{"compound": "AlN", "system": "point defect Ru_{Al}, charge -2, spin 3/2, about C3v symmetry, nucleus: Al with 4 N at 1.82 to 1.93 Å, 2.91 Å from the atom with the most spin, mean of 3 alike", "method": "DD-PBE0 on HSE06 geometries", "e²qQ/h of ²⁷Al [MHz]": -6.73, "net spin within the atom's Voronoi cell [electrons]": 0.014}